First-principles data

According to ωB97M-V/C-PCM//B3LYP-D4, OH⁻-induced Si–H bond rupture in Si(SiH₃)₂(OH)-H (a molecular model of silicon) in aqueous media (3 additional explicit waters, etchant concentration 1 mol/L, associative mechanism, alternative to the lowest-energy path located) (remark: this method missed its lab check; rough, as a constrained structure stands in for a saddle) has a maximum Gibbs energy rise from the reactants or any minimum to a later transition state at 25 °C of 48.3 kJ/mol. According to r²SCAN, C on O's site next to Sn on Hf's site in monoclinic HfO2 (P21/c) (in its lowest form at each charge) (remark: not checked against measurements) has a relaxation volume of the defect with charge -2, electron chemical potential at the VBM of 12.3 Å^3, a defect relaxation volume in charge state -2 at EF = E_CBM of 10.6 Å^3, a strain derivative of the defect formation energy, dE_f/dε, for biaxial tension in the (001) plane, q = -2, EF at the VBM of -138 meV/% and a ∂E_form/∂ε for [100] uniaxial loading with free lateral relaxation, tensile strain positive, charge -2, Fermi energy at the VBM of -155 meV/%. At the r2SCAN with semicore states level, an O atom (bonded to 1 Ga and 2 Zn at 1.79 to 1.97 Å) in amorphous Ga-Zn-O with Ga:Zn = 1:2 (no defects, quench #5) (remark: such values missed their lab check; a learned potential made the glass) shows a ¹⁷O NMR quadrupolar coupling parameter C_Q of 5.53 MHz. According to RPBE ΔSCF on r2SCAN+rVV10 geometries, an S atom (bonded to C, and to Ti of the surface) of intact adsorbed COS on bare TiN(100) (coverage 0.86 per nm²) (remark: its lab check passed, but had no case like this) has a BE(S 2p3/2) relative to the Fermi edge with single-line experimental calibration of 161.85 eV. According to RPBE ΔSCF on r2SCAN+rVV10 geometries, a surface Ti atom (bonded to 8 Si, and to Cl and Mo of the adsorbate; level with the adsorbate-free surface's top heavy atom; one of 2 alike) beside intact adsorbed MoCl5 on clean C54-TiSi₂(001) (at a coverage of 0.64/nm²) (remark: its lab check passed, but had no case like this; the thin slab distorts; the surface is metastable, as it has a lower form; its calibration, in a metal, may not carry over; at best metastable, as a reacted form is lower) has a BE(Ti 2p3/2) relative to the Fermi edge with single-line experimental calibration of 454.02 eV. At the HSE06-D3(BJ)//r2SCAN+rVV10 level, the reaction Sn* + 4 F* + Htfac(g) → Sn vacancy + SnF3(tfac)(g) + HF(g) (tfac = trifluoroacetylacetonate) at a top Sn atom (originally bonded to 5 O and 1 F) on fluorinated rutile SnO₂(110) (9.3 F/nm²) (surface area of 1.29 nm² per cell) (remark: r2SCAN+rVV10 missed its lab check on which materials etch; sensitive to the slab's thickness) shows a ΔE_rxn per atom removed (overall reaction) of 5.45 eV. According to r²SCAN, an O atom (bonded to 1 In and 2 Ga; 3.76 Å from the defect) at an O vacancy (charge 0; the missing O was bonded to 1 In and 2 Ga; nearest metals Ga at 1.7 Å, In at 1.8 Å, Ga at 2.4 Å, Ga at 3.4 Å and Ga at 3.4 Å) in amorphous In-Ga-O with In:Ga = 1:2 (remark: not checked against measurements; a learned potential made the glass; it may ionize in a larger cell; with the core hole its sign may differ) has an initial-state ΔBE(O 1s) vs. the O mean in the defect-free film of 0.60 eV and an initial-state ΔBE(O 1s) vs. the same atom without the defect of 0.03 eV. According to r2SCAN with semicore states, an O atom (bonded to 3 Ga at 1.83 to 1.89 Å) (the 2nd highest in coupling of 3 such) in Ga₂O₃ in the amorphous state (no defects, quench #6) (remark: such values missed their lab check; a learned potential made the glass) has a ¹⁷O NMR quadrupolar coupling parameter C_Q of 6.28 MHz. At the LAK on r2SCAN geometries level, a Ga atom (neighbours O at 1.83, 1.84, 1.84 and 1.87 Å; nearest metal Ga at 2.86 Å; 2.46 Å from the defect) at an O vacancy (charge +2; the missing O was bonded to 3 Ga; nearest metals Ga at 2.2 Å, Ga at 2.4 Å, Ga at 2.5 Å, Ga at 2.5 Å and Ga at 2.8 Å) in amorphous Ga-Zn oxide (Ga:Zn = 5:1) (remark: such values missed their lab check; a learned potential made the glass; includes a lasting rearrangement of the glass) shows a ⁷¹Ga NMR quadrupolar coupling parameter C_Q of 10.5 MHz and a η (EFG) of 0.30. At the r²SCAN level, an O atom (neighbours Ga at 1.92 Å (which has 4 O), In at 2.21 Å (5 O), In at 2.32 Å (5 O), In at 2.48 Å (6 O); 3.15 Å from the defect) at an O vacancy holding one H (charge +1; as H on metal; the missing O was bonded to 2 In and 2 Ga; nearest metals Ga at 1.9 Å, In at 2.3 Å, Ga at 2.4 Å, In at 2.5 Å and Ga at 3.4 Å) in amorphous In-Ga oxide (In:Ga = 3:1) (remark: not checked against measurements; a learned potential made the glass; the structure isn't a minimum in HSE06; includes a lasting rearrangement of the glass; without the cell's charged background, about 0.2 eV higher per unit of positive charge; with the core hole its sign may differ) shows an initial-state ΔBE(O 1s) vs. the O mean in the defect-free film of 1.09 eV and an initial-state ΔBE(O 1s) vs. the same atom without the defect of 1.04 eV. At the DD-PBE0 on HSE06 geometries level, Be on Si's site in diamond cubic Si (Fd-3m) (charge -1, spin 1/2, about Cs symmetry, nucleus: Si with 4 Si at 2.36 to 2.37 Å, 3.91 Å from the atom with the most spin) (remark: probably depends on the cell's size; the isotropic part lacks core polarization) shows a ²⁹Si Fermi contact term of -4.96 MHz and an A_dip(²⁹Si) (A∥ = A_iso + 2A_dip) of -3.46 MHz. According to r2SCAN+rVV10, the band of the antisymmetric N-C stretch of CH3 bonded to N (mixed with the antisymmetric Si-O stretch of O bonded to two Si; the lower in wavenumber of 2 such; one mode per cell) at the reacting site after the step O-H* + SiMe2(NMe2)2 → O-SiMe(NMe2)2* + CH4 on amorphous SiO₂ surface with 4.1 OH groups per nm² (in-plane cell area of 1.5 nm²) (remark: not checked against measurements; one small patch, and a learned potential made the glass; the product may have lower forms) has an IR intensity per cell with the field normal to the surface of 110 km/mol. At the r²SCAN level, substitutional S (S_{Mo}) in Mo (Im3̄m) (108-atom host supercell) shows a net Bader charge of sulfur of -1.04 e, a shortest sulfur-molybdenum distance of 2.60 Å, a S off-site displacement of 0.20 Å, a nearest-neighbour coordination of sulfur of 8, a V_rel of -2.4 Å^3 and a minimum principal value of the elastic dipole tensor Pij of -4.3 eV. At the DD-PBE0 on HSE06 geometries level, C on N's site next to Ca on Al's site in wurtzite AlN (P63mc) (charge +1, spin 1/2, about Cs symmetry, nucleus: Al with 3 N at 1.87 Å and 1 C at 1.97 Å, 3.3 Å from the atom with the most spin) (remark: this charge is never the stable one; the isotropic part lacks core polarization) shows an isotropic hyperfine parameter a for ²⁷Al of 5.69 MHz and a ²⁷Al dipolar hyperfine coupling b (A∥ = a_iso + 2b) of -1.25 MHz. According to r2SCAN+rVV10, the reaction Cr(CO)6 → Cr(CO)5* + CO (neutral ligand's displacement) on NH₂/NH-terminated β-Si₃N₄(0001) (6.0 NH₂ nm⁻², 6.0 NH nm⁻²) (A = 1.50 nm² per surface cell) (remark: not checked against measurements) has an adsorption energy before reaction, E(adsorbed) − E(separated) of -0.43 eV, a ΔE_rxn from the separated reactants to the separated products of 0.31 eV, a ΔE_rxn from the separated reactants to the adsorbed products, prior to desorption of 0.20 eV and an energy of desorption of the gaseous product of 0.11 eV. At the RPBE on r2SCAN geometries level, Mo hopping between interstitial positions in IrSi (Pnma) (lattice parameters b < a < c) (remark: not checked against measurements) shows a migration energy along [010] of 1.46 eV, a 3D migration barrier of 1.63 eV and a highest saddle-point energy along the Mo diffusion path relative to bulk Mo of 4.27 eV.